Relaxed structures from a DFT study of an O vacancy near the interface of amorphous Al2O3 on monolayer MoS2

They can include metastable forms and reference structures, such as a clean host or a free molecule. Learned potentials proposed many of the starting structures, and made any amorphous part.

A periodic cell (Al60H8Mo16O93S32, charge +1, net moment 1 μB), relaxed in r2SCAN+rVV10:
209
Lattice="12.6898 0 0 0 10.9897 0 0 0 19.6064" pbc="T T T"
S 3.63 1.724 1.499
S 6.799 1.728 1.488
S 9.971 1.725 1.503
S 2.029 4.471 1.512
S 5.211 4.47 1.496
S 8.385 4.473 1.492
S 11.562 4.476 1.495
S 0.455 7.223 1.489
S 3.636 7.208 1.493
S 6.8 7.216 1.502
S 9.963 7.226 1.499
S 2.055 9.96 1.526
S 5.224 9.96 1.491
S 8.385 9.962 1.499
S 11.526 9.96 1.525
S 0.424 1.729 1.586
Mo 5.212 0.805 3.046
Mo 8.38 0.806 3.047
Mo 6.799 3.56 3.05
Mo 2.039 6.308 3.049
Mo 8.383 6.299 3.05
Mo 11.558 6.31 3.042
Mo 2.054 0.814 3.066
Mo 11.531 0.792 3.08
Mo 0.445 3.582 3.085
Mo 3.626 3.554 3.055
Mo 9.972 3.568 3.051
Mo 5.216 6.293 3.055
Mo 0.434 9.04 3.055
Mo 3.651 9.032 3.05
Mo 6.804 9.048 3.055
Mo 9.959 9.049 3.07
S 0.449 1.725 4.625
S 3.641 1.722 4.604
S 6.796 1.725 4.603
S 9.957 1.738 4.603
S 2.049 4.488 4.617
S 5.215 4.464 4.61
S 8.384 4.471 4.608
S 11.545 4.506 4.6
S 0.454 7.214 4.608
S 3.632 7.21 4.61
S 6.802 7.215 4.612
S 9.97 7.213 4.609
S 2.043 9.944 4.576
S 5.22 9.967 4.606
S 8.377 9.972 4.619
S 11.551 9.952 4.629
H 2.003 10.695 6.577
H 8.366 6.956 6.763
H 8.853 1.605 6.912
H 3.151 2.281 7.303
O 11.39 3.471 7.307
O 2.199 2.61 7.385
O 2.209 10.906 7.505
O 9.329 1.548 7.746
O 8.525 6.863 7.716
O 10.509 9.103 7.749
O 12.27 0.621 7.842
O 4.702 2.044 7.841
O 11.643 6.507 7.755
O 0.696 8.863 7.913
Al 11.085 1.964 8.017
O 6.684 4.516 8.124
O 3.904 4.791 8.084
O 1.072 5.312 8.083
Al 12.009 4.8 8.173
Al 10.228 7.487 8.214
Al 1.248 1.316 8.265
Al 0.716 7.101 8.308
O 2.71 7.57 8.309
Al 11.954 9.859 8.253
Al 5.27 3.589 8.446
Al 2.26 4.081 8.398
O 4.557 9.919 8.402
O 5.615 7.121 8.54
Al 2.436 9.356 8.453
Al 7.131 6.078 8.598
Al 5.19 0.603 8.679
Al 3.956 6.425 8.726
O 6.852 1.105 9.157
O 0.462 2.721 9.285
Al 5.502 8.717 9.289
Al 8.622 1.434 9.398
O 2.277 1.095 9.718
O 10.648 1.927 9.783
O 11.569 4.7 9.915
O 10.119 7.142 9.933
O 0.211 7.262 10.039
O 2.674 3.804 10.097
O 12.012 9.933 10.066
O 9.331 10.958 10.127
O 6.852 9.326 10.186
O 2.135 9.622 10.245
O 5.273 3.373 10.293
O 7.585 6.259 10.317
O 4.864 0.543 10.522
O 3.703 6.184 10.5
Al 1.686 2.488 10.644
O 8.039 2.512 10.72
Al 11.81 3.041 10.669
Al 11.056 0.267 10.795
Al 6.258 1.894 10.825
Al 11.528 6.278 10.758
O 4.626 8.574 10.823
Al 3.105 0.127 10.927
Al 0.531 8.812 10.915
Al 8.212 10.012 11.004
Al 3.978 4.494 11.094
Al 8.96 7.099 11.328
O 12.465 1.183 11.421
Al 3.376 7.602 11.585
Al 5.581 9.933 11.654
Al 6.831 5.678 11.765
O 9.146 8.794 11.834
O 7.062 0.172 11.88
O 0.567 3.307 11.854
O 2.581 1.688 12.142
Al 8.846 3.129 12.118
O 10.588 3.387 12.087
O 10.188 6.106 12.139
O 1.723 7.933 12.151
O 5.301 5.039 12.288
O 12.543 5.71 12.307
O 12.018 8.45 12.372
O 3.871 10.32 12.39
O 10.48 10.862 12.546
O 7.686 4.343 12.625
O 2.898 4.404 12.644
O 7.721 6.797 12.8
Al 0.674 1.624 12.891
O 6.009 2.283 12.888
Al 10.503 9.135 13.032
Al 1.016 4.471 13.126
Al 10.966 4.838 13.112
O 6.216 9.104 13.134
Al 0.428 7.194 13.168
O 4.024 7.184 13.248
Al 7.163 1.03 13.426
O 8.739 1.881 13.378
Al 5.948 3.95 13.579
O 1.35 0.065 13.702
Al 3.171 2.734 13.658
Al 10.302 1.096 13.784
Al 3.094 10.831 13.823
Al 3.406 5.657 13.989
O 11.983 1.581 14.143
Al 8.178 5.629 14.061
Al 4.921 8.449 14.109
O 1.467 2.885 14.173
O 1.579 5.903 14.168
O 9.637 4.623 14.331
O 12.2 4.356 14.365
O 4.345 3.898 14.532
O 9.447 8.652 14.474
O 3.738 1.284 14.609
O 12.103 7.168 14.727
Al 7.543 9.127 14.746
O 6.712 4.96 14.84
O 7.01 10.959 14.791
O 3.692 9.539 14.897
O 11.684 9.797 14.979
Al 0.278 10.959 15.092
O 9.765 0.488 15.309
Al 12.617 2.835 15.443
O 6.065 8.264 15.434
Al 0.061 5.65 15.714
O 3.793 6.021 15.704
O 8.504 6.482 15.681
Al 10.148 7.133 15.779
Al 12.561 8.397 16.043
Al 9.921 4.325 16.091
O 1.215 9.602 16.074
Al 10.074 9.825 16.073
O 0.563 1.287 16.269
Al 4.119 1.447 16.339
O 10.835 2.824 16.34
O 11.002 5.667 16.415
O 8.266 9.635 16.425
O 0.691 4.133 16.546
Al 4.296 4.46 16.486
Al 2.926 9.56 16.484
Al 7.134 0.046 16.632
Al 7.123 5.498 16.59
O 5.843 1.466 16.709
O 1.006 6.986 16.674
Al 9.912 1.397 16.808
O 3.349 2.951 16.784
O 10.899 8.346 16.798
O 8.334 4.084 16.886
Al 2.725 6.674 17.009
Al 7.041 2.806 17.134
O 5.881 4.129 17.143
Al 5.606 8.123 17.137
O 3.081 0.217 17.172
O 8.195 1.441 17.294
O 3.694 8.182 17.291
O 10.608 10.959 17.549
Al 2.002 3.764 17.632
O 6.352 6.684 17.596
O 5.935 9.873 17.606
Al 1.429 0.788 17.703
O 3.005 5.171 17.875
H 11.392 10.786 18.112
H 5.58 10.193 18.449
O 0.422 10.669 18.534
O 1.568 2.345 18.596
H 1.066 2.325 19.449
H 0.655 10.224 19.354

A periodic cell (Al60H8Mo16O93S32, charge +2), relaxed in r2SCAN+rVV10:
209
Lattice="12.6898 0 0 0 10.9897 0 0 0 19.6064" pbc="T T T"
S 3.812 1.623 1.536
S 6.984 1.622 1.546
S 10.15 1.621 1.549
S 5.401 4.368 1.546
S 8.567 4.371 1.549
S 11.743 4.372 1.535
S 0.636 7.117 1.524
S 3.825 7.106 1.532
S 10.139 7.121 1.547
S 2.231 9.859 1.54
S 5.407 9.86 1.538
S 8.565 9.86 1.55
S 0.61 1.628 1.609
S 2.22 4.372 1.551
S 6.988 7.111 1.563
S 11.702 9.855 1.563
Mo 2.23 0.708 3.097
Mo 5.394 0.704 3.098
Mo 8.564 0.701 3.105
Mo 11.725 0.695 3.117
Mo 0.633 3.473 3.121
Mo 3.812 3.451 3.101
Mo 6.984 3.452 3.108
Mo 10.159 3.462 3.102
Mo 2.228 6.21 3.09
Mo 5.397 6.193 3.109
Mo 8.57 6.194 3.114
Mo 11.741 6.208 3.086
Mo 0.623 8.941 3.087
Mo 3.824 8.934 3.087
Mo 6.986 8.948 3.109
Mo 10.141 8.945 3.12
S 11.739 4.401 4.644
S 0.638 7.118 4.649
S 2.222 9.84 4.613
S 0.633 1.622 4.665
S 3.808 1.616 4.65
S 6.977 1.618 4.665
S 10.154 1.63 4.654
S 2.231 4.389 4.658
S 5.394 4.36 4.667
S 8.573 4.362 4.672
S 3.81 7.114 4.657
S 6.982 7.114 4.67
S 10.159 7.112 4.666
S 5.392 9.863 4.657
S 8.562 9.866 4.678
S 11.741 9.852 4.669
H 1.934 10.729 6.573
H 8.787 1.571 6.907
H 8.227 6.973 6.863
H 3.136 2.297 7.311
O 11.335 3.486 7.284
O 2.18 2.635 7.366
O 2.167 10.946 7.488
O 9.287 1.538 7.726
O 11.646 6.503 7.688
O 10.515 9.112 7.651
O 12.23 0.645 7.801
O 4.689 2.082 7.791
O 8.492 6.888 7.794
O 0.687 8.878 7.858
Al 11.037 1.98 8.012
O 3.912 4.827 8.041
O 1.061 5.321 8.027
Al 10.243 7.497 8.124
O 6.692 4.572 8.237
Al 12.001 4.797 8.154
Al 11.943 9.877 8.203
Al 1.2 1.353 8.251
Al 2.276 4.123 8.346
Al 0.72 7.114 8.261
O 2.702 7.587 8.28
Al 5.266 3.619 8.441
Al 2.427 9.383 8.423
O 4.505 9.936 8.353
Al 5.146 0.625 8.637
O 5.605 7.151 8.558
Al 7.11 6.132 8.745
Al 3.95 6.45 8.72
O 6.808 1.105 9.11
O 0.387 2.728 9.262
Al 5.462 8.76 9.271
Al 8.577 1.417 9.381
O 2.238 1.147 9.691
O 10.572 1.939 9.769
O 10.187 7.182 9.85
O 11.54 4.717 9.888
O 0.224 7.273 9.991
O 11.984 9.948 10.013
O 2.623 3.865 10.056
O 6.838 9.31 10.139
O 9.29 10.925 10.098
O 2.096 9.665 10.2
O 5.192 3.362 10.254
O 4.819 0.551 10.47
O 3.702 6.202 10.489
O 7.536 6.402 10.508
Al 1.643 2.548 10.607
O 7.976 2.519 10.671
Al 11.744 3.049 10.668
Al 11.562 6.287 10.734
Al 11.001 0.25 10.77
Al 6.191 1.906 10.779
O 4.582 8.612 10.799
Al 3.061 0.168 10.894
Al 0.507 8.834 10.87
Al 8.175 9.983 10.995
Al 3.955 4.504 11.072
Al 9.058 7.151 11.169
O 12.36 1.216 11.415
Al 3.35 7.621 11.562
Al 5.524 9.947 11.665
O 7.035 0.116 11.846
O 0.511 3.337 11.823
O 9.048 8.742 11.892
Al 8.787 3.175 12.046
Al 6.773 5.837 11.999
O 2.509 1.726 12.106
O 10.526 3.454 12.086
O 10.111 6.141 12.103
O 1.699 7.974 12.11
O 5.275 4.988 12.296
O 12.494 5.753 12.28
O 11.973 8.455 12.31
O 3.816 10.372 12.358
O 10.415 10.824 12.511
O 2.854 4.41 12.605
O 7.681 4.406 12.605
O 5.944 2.208 12.715
Al 0.621 1.659 12.857
Al 0.953 4.507 13.1
Al 10.874 4.908 13.131
Al 0.417 7.233 13.132
Al 10.499 9.122 13.097
O 3.99 7.186 13.21
O 6.114 9.104 13.157
Al 7.146 1.034 13.342
O 8.706 1.892 13.274
O 7.289 6.711 13.403
Al 5.928 3.788 13.504
Al 3.099 2.787 13.616
O 1.282 0.104 13.68
Al 10.261 1.12 13.689
Al 3.028 10.868 13.788
Al 3.385 5.661 13.951
O 11.924 1.625 14.104
O 1.403 2.933 14.148
O 1.563 5.923 14.126
Al 4.839 8.427 14.149
O 12.149 4.424 14.341
Al 7.999 5.394 14.322
O 9.63 4.757 14.449
O 4.33 3.968 14.501
O 9.372 8.577 14.516
O 3.66 1.342 14.555
O 12.131 7.232 14.671
Al 7.416 9.106 14.716
O 6.929 10.985 14.699
O 7.01 3.93 14.922
O 3.582 9.555 14.863
O 11.606 9.812 14.876
Al 0.18 0.029 15.053
O 9.746 0.518 15.222
Al 12.554 2.907 15.407
O 5.953 8.307 15.513
Al 0.02 5.735 15.676
O 3.765 6.126 15.667
Al 9.946 7.202 15.814
O 8.297 6.452 15.893
Al 12.48 8.444 15.993
Al 9.973 9.885 16.044
O 1.102 9.696 16.096
O 0.471 1.354 16.239
Al 9.91 4.439 16.235
Al 4.059 1.561 16.268
O 10.804 2.914 16.327
O 10.966 5.815 16.429
O 8.166 9.741 16.376
Al 7.062 0.239 16.492
O 5.777 1.692 16.524
O 0.639 4.213 16.514
Al 4.281 4.594 16.473
Al 2.833 9.648 16.455
Al 7.02 3.121 16.604
O 0.966 7.068 16.648
Al 9.847 1.487 16.687
O 3.338 3.08 16.754
O 10.812 8.421 16.763
O 8.123 1.676 16.967
Al 2.684 6.78 16.972
O 3.017 0.322 17.115
O 5.897 4.494 17.136
O 8.393 4.304 17.201
Al 7.234 5.757 17.221
Al 5.555 8.336 17.229
O 3.63 8.3 17.308
O 10.493 0.065 17.504
O 5.839 10.13 17.53
Al 1.968 3.87 17.578
Al 1.363 0.876 17.657
O 2.96 5.284 17.853
O 6.406 7.065 17.974
H 11.255 10.897 18.094
H 5.439 10.539 18.308
O 1.545 2.444 18.548
O 0.373 10.824 18.587
H 0.654 10.247 19.299
H 1.082 2.42 19.411

A periodic cell (Al60H8Mo16O93S32), relaxed in r2SCAN+rVV10:
209
Lattice="12.6898 0 0 0 10.9897 0 0 0 19.6064" pbc="T T T"
S 5.231 10.108 1.365
S 3.572 1.82 1.485
S 6.743 1.85 1.465
S 9.922 1.842 1.49
S 1.972 4.556 1.475
S 5.148 4.596 1.476
S 8.332 4.605 1.473
S 11.501 4.579 1.483
S 0.373 7.318 1.483
S 6.727 7.341 1.487
S 3.542 7.358 1.502
S 9.899 7.35 1.487
S 2.004 10.021 1.54
S 8.33 10.08 1.484
S 11.467 10.079 1.49
S 0.376 1.825 1.577
Mo 5.174 0.869 3.023
Mo 8.325 0.928 3.027
Mo 3.573 3.662 3.036
Mo 6.749 3.692 3.03
Mo 9.909 3.684 3.038
Mo 1.929 6.37 3.037
Mo 5.14 6.418 3.038
Mo 8.319 6.429 3.035
Mo 11.48 6.412 3.036
Mo 6.713 9.2 3.037
Mo 3.752 9.252 3.035
Mo 1.994 0.899 3.057
Mo 11.48 0.89 3.071
Mo 0.403 3.683 3.073
Mo 0.312 9.126 3.054
Mo 9.921 9.182 3.061
S 2.006 10.008 4.548
S 0.401 1.82 4.617
S 3.593 1.819 4.58
S 6.737 1.845 4.579
S 9.899 1.851 4.588
S 2.002 4.574 4.62
S 5.153 4.589 4.592
S 8.324 4.601 4.593
S 11.485 4.603 4.593
S 0.379 7.302 4.6
S 6.728 7.341 4.595
S 9.899 7.335 4.604
S 3.542 7.363 4.567
S 8.315 10.095 4.6
S 5.228 10.122 4.691
S 11.488 10.074 4.65
H 2.043 10.669 6.558
H 8.398 6.917 6.756
H 8.887 1.535 6.896
H 3.146 2.256 7.264
O 11.405 3.44 7.317
O 2.204 2.583 7.388
O 2.227 10.873 7.5
O 9.348 1.502 7.742
O 8.543 6.832 7.714
O 11.661 6.48 7.767
O 10.521 9.078 7.773
O 12.288 0.59 7.854
O 4.72 2.012 7.853
O 0.713 8.832 7.928
Al 11.099 1.928 8.009
O 6.703 4.482 8.145
O 3.922 4.758 8.092
O 1.087 5.282 8.097
Al 12.024 4.772 8.171
Al 10.242 7.457 8.215
Al 1.268 1.279 8.261
Al 0.734 7.071 8.312
O 2.725 7.538 8.323
Al 11.973 9.829 8.254
Al 5.286 3.556 8.447
Al 2.278 4.051 8.397
Al 2.457 9.328 8.448
O 4.564 9.882 8.421
Al 7.151 6.049 8.595
O 5.633 7.089 8.55
Al 5.208 0.566 8.671
Al 3.973 6.393 8.726
O 6.871 1.061 9.16
O 0.481 2.685 9.292
Al 5.518 8.683 9.299
Al 8.641 1.395 9.392
O 2.295 1.06 9.721
O 10.663 1.893 9.781
O 11.586 4.668 9.917
O 10.135 7.108 9.937
O 0.23 7.229 10.047
O 2.692 3.773 10.1
O 12.031 9.901 10.073
O 9.347 10.924 10.135
O 6.87 9.29 10.198
O 2.156 9.59 10.25
O 5.29 3.336 10.299
O 7.605 6.229 10.318
O 4.885 0.509 10.524
O 3.724 6.151 10.504
Al 1.705 2.455 10.644
O 8.056 2.473 10.719
Al 11.829 3.006 10.663
Al 11.072 0.234 10.796
Al 6.274 1.856 10.821
Al 11.546 6.245 10.758
O 4.647 8.539 10.837
Al 3.125 0.093 10.926
Al 0.551 8.78 10.916
Al 8.231 9.978 11.014
Al 3.996 4.46 11.095
Al 8.979 7.067 11.332
O 12.477 1.151 11.425
Al 3.396 7.564 11.592
Al 5.599 9.899 11.664
Al 6.851 5.64 11.764
O 9.167 8.762 11.844
O 7.08 0.136 11.892
O 0.584 3.274 11.856
O 2.601 1.659 12.144
Al 8.863 3.091 12.116
O 10.604 3.354 12.086
O 10.206 6.073 12.143
O 1.744 7.898 12.157
O 5.321 5.005 12.289
O 12.561 5.677 12.31
O 12.039 8.419 12.379
O 3.89 10.293 12.396
O 7.706 4.308 12.623
O 2.915 4.373 12.645
O 10.496 10.831 12.551
O 7.739 6.76 12.801
Al 0.69 1.594 12.892
O 6.026 2.249 12.898
Al 10.528 9.106 13.046
Al 1.033 4.438 13.129
Al 10.983 4.803 13.114
O 6.232 9.07 13.146
Al 0.447 7.16 13.172
O 4.043 7.148 13.258
Al 7.179 0.998 13.437
O 8.756 1.847 13.38
Al 5.961 3.917 13.584
O 1.367 0.035 13.699
Al 3.188 2.702 13.663
Al 10.319 1.064 13.789
Al 3.112 10.802 13.829
Al 3.424 5.62 14
O 11.998 1.552 14.142
Al 8.195 5.593 14.062
Al 4.937 8.415 14.123
O 1.484 2.853 14.175
O 1.596 5.869 14.171
O 9.654 4.586 14.334
O 12.217 4.322 14.368
O 4.358 3.87 14.533
O 9.46 8.616 14.48
O 3.755 1.256 14.616
O 12.122 7.133 14.729
O 6.73 4.926 14.839
Al 7.558 9.099 14.76
O 7.026 10.928 14.804
O 3.71 9.51 14.902
O 11.695 9.762 14.968
Al 0.297 10.918 15.09
O 9.782 0.458 15.314
Al 12.635 2.799 15.449
O 6.079 8.241 15.45
Al 0.078 5.614 15.719
O 3.806 5.989 15.712
O 8.52 6.444 15.684
Al 10.161 7.101 15.784
Al 12.58 8.358 16.048
Al 9.933 4.29 16.097
O 1.234 9.557 16.05
Al 10.092 9.794 16.078
O 0.577 1.246 16.265
O 10.85 2.791 16.343
Al 4.132 1.416 16.352
O 11.016 5.633 16.415
O 8.287 9.604 16.432
O 0.71 4.098 16.549
Al 4.302 4.433 16.512
Al 2.939 9.53 16.491
Al 7.134 5.458 16.593
Al 7.145 0.008 16.654
O 5.857 1.433 16.717
O 1.021 6.948 16.679
Al 9.928 1.363 16.819
O 3.36 2.92 16.794
O 10.917 8.314 16.797
O 8.347 4.046 16.888
Al 2.741 6.645 17.023
O 5.895 4.093 17.144
O 3.085 0.188 17.166
Al 7.053 2.768 17.16
Al 5.621 8.098 17.158
O 8.211 1.404 17.302
O 3.708 8.151 17.29
O 10.636 10.925 17.543
O 6.36 6.646 17.589
O 5.955 9.84 17.628
Al 1.434 0.753 17.712
Al 2.011 3.73 17.655
O 3.024 5.136 17.876
H 11.409 10.741 18.121
H 5.679 10.126 18.523
O 0.449 10.589 18.504
O 1.553 2.307 18.593
H 0.68 10.227 19.37
H 1.066 2.289 19.464

A periodic cell (Al60H8Mo16O93S32, charge +2), relaxed in r2SCAN+rVV10:
209
Lattice="12.6898 0 0 0 10.9897 0 0 0 19.6064" pbc="T T T"
S 3.691 1.671 1.535
S 6.86 1.672 1.529
S 10.033 1.669 1.537
S 2.095 4.42 1.548
S 5.274 4.415 1.532
S 8.446 4.417 1.528
S 11.625 4.419 1.526
S 0.518 7.168 1.519
S 3.699 7.156 1.526
S 6.861 7.162 1.536
S 10.024 7.172 1.529
S 5.282 9.909 1.529
S 8.446 9.909 1.533
S 0.487 1.676 1.611
S 2.117 9.907 1.551
S 11.589 9.908 1.552
Mo 11.603 0.743 3.113
Mo 2.11 0.759 3.1
Mo 5.274 0.753 3.089
Mo 8.443 0.751 3.087
Mo 0.509 3.522 3.12
Mo 3.691 3.501 3.095
Mo 6.861 3.503 3.091
Mo 10.037 3.512 3.087
Mo 5.276 6.241 3.093
Mo 8.448 6.246 3.087
Mo 2.106 6.257 3.086
Mo 11.62 6.256 3.074
Mo 0.501 8.99 3.085
Mo 3.706 8.981 3.087
Mo 6.866 8.997 3.092
Mo 10.023 8.995 3.103
S 3.695 1.666 4.647
S 6.859 1.67 4.649
S 10.025 1.681 4.642
S 11.61 4.452 4.638
S 0.514 7.164 4.644
S 6.863 7.162 4.649
S 10.035 7.16 4.645
S 2.101 9.889 4.613
S 5.278 9.912 4.649
S 0.511 1.672 4.667
S 2.109 4.436 4.657
S 5.277 4.412 4.654
S 8.449 4.416 4.651
S 3.693 7.158 4.651
S 8.441 9.915 4.66
S 11.615 9.899 4.664
H 1.956 10.691 6.609
H 8.362 6.997 6.789
H 8.848 1.682 6.95
H 3.177 2.291 7.339
O 11.408 3.484 7.31
O 2.219 2.62 7.394
O 2.217 10.92 7.515
O 8.539 6.881 7.735
O 10.532 9.109 7.736
O 12.282 0.635 7.845
O 9.344 1.578 7.766
O 4.716 2.057 7.841
O 11.658 6.515 7.756
O 0.712 8.876 7.911
Al 11.105 1.983 8.045
O 6.696 4.532 8.113
O 3.917 4.803 8.09
O 1.088 5.324 8.084
Al 12.026 4.811 8.191
Al 10.247 7.498 8.23
Al 1.261 1.331 8.283
Al 0.735 7.114 8.32
O 2.725 7.582 8.312
Al 11.969 9.87 8.265
Al 2.274 4.092 8.413
O 4.565 9.935 8.406
Al 5.285 3.603 8.458
O 5.628 7.134 8.543
Al 2.456 9.37 8.47
Al 7.143 6.089 8.614
Al 5.203 0.62 8.696
Al 3.969 6.436 8.74
O 6.864 1.128 9.165
O 0.473 2.735 9.291
Al 5.512 8.731 9.294
Al 8.635 1.451 9.418
O 2.294 1.11 9.726
O 10.666 1.941 9.802
O 11.584 4.714 9.927
O 10.136 7.155 9.944
O 0.225 7.277 10.045
O 2.688 3.815 10.11
O 12.024 9.944 10.072
O 9.347 10.971 10.133
O 6.864 9.343 10.184
O 5.288 3.389 10.299
O 7.598 6.266 10.329
O 2.146 9.637 10.255
O 4.875 0.559 10.531
O 3.715 6.197 10.511
Al 1.697 2.499 10.658
O 8.053 2.53 10.735
Al 11.823 3.057 10.691
Al 11.072 0.28 10.809
Al 6.272 1.91 10.842
Al 11.544 6.293 10.774
O 4.638 8.588 10.826
Al 3.117 0.142 10.94
Al 0.545 8.825 10.927
Al 8.223 10.025 11.005
Al 3.992 4.507 11.107
Al 8.972 7.108 11.338
O 12.487 1.191 11.431
Al 3.389 7.617 11.594
Al 5.594 9.946 11.66
Al 6.843 5.693 11.781
O 9.154 8.806 11.837
O 7.076 0.186 11.882
O 0.581 3.32 11.866
Al 8.861 3.144 12.135
O 10.604 3.401 12.102
O 10.203 6.12 12.15
O 2.593 1.697 12.152
O 1.736 7.948 12.161
O 5.314 5.051 12.3
O 12.56 5.724 12.318
O 12.029 8.46 12.379
O 3.885 10.329 12.398
O 7.699 4.357 12.641
O 10.497 10.872 12.556
O 2.914 4.413 12.657
O 7.737 6.811 12.813
Al 0.693 1.631 12.905
O 6.026 2.294 12.892
Al 10.51 9.142 13.027
Al 1.031 4.484 13.138
Al 10.982 4.854 13.124
O 6.233 9.117 13.138
Al 0.443 7.209 13.179
O 4.039 7.197 13.255
Al 7.181 1.04 13.429
O 8.756 1.891 13.39
Al 5.969 3.961 13.588
O 1.367 0.073 13.722
Al 3.187 2.744 13.667
Al 10.319 1.106 13.794
Al 3.11 10.838 13.832
Al 3.422 5.671 13.995
Al 8.194 5.643 14.074
Al 4.941 8.459 14.113
O 12.001 1.589 14.158
O 1.484 2.896 14.185
O 1.596 5.917 14.181
O 9.653 4.638 14.342
O 12.217 4.371 14.376
O 4.367 3.905 14.543
O 9.47 8.666 14.481
O 3.756 1.292 14.614
O 12.122 7.186 14.739
Al 7.565 9.135 14.749
O 7.032 10.967 14.793
O 6.729 4.971 14.857
O 3.709 9.545 14.906
O 11.711 9.813 15.01
Al 0.295 10.981 15.112
O 9.785 0.498 15.321
O 6.087 8.264 15.436
Al 12.633 2.852 15.451
Al 0.082 5.668 15.721
O 3.815 6.032 15.712
O 8.524 6.5 15.693
Al 10.171 7.148 15.788
Al 9.943 4.341 16.1
Al 12.579 8.417 16.055
O 1.232 9.631 16.124
Al 10.093 9.836 16.083
O 0.584 1.31 16.289
Al 4.144 1.46 16.337
O 10.856 2.84 16.353
O 11.023 5.682 16.427
O 8.284 9.645 16.434
Al 4.328 4.468 16.476
Al 2.951 9.571 16.494
Al 7.159 0.061 16.629
O 0.708 4.149 16.555
Al 7.147 5.519 16.604
O 5.867 1.483 16.708
O 1.029 7.005 16.684
Al 9.932 1.412 16.814
O 3.376 2.964 16.788
O 10.916 8.358 16.816
O 8.358 4.103 16.9
Al 2.748 6.685 17.013
Al 7.065 2.825 17.123
Al 5.63 8.135 17.137
O 3.116 0.229 17.19
O 5.904 4.147 17.161
O 8.215 1.458 17.303
O 3.719 8.194 17.306
Al 2.029 3.781 17.621
O 6.383 6.706 17.621
O 5.954 9.891 17.597
O 10.621 10.977 17.571
Al 1.463 0.803 17.707
O 3.022 5.188 17.891
H 11.408 10.811 18.128
H 5.524 10.247 18.386
O 1.616 2.365 18.609
O 0.447 10.741 18.603
H 0.723 10.172 19.324
H 1.083 2.355 19.433
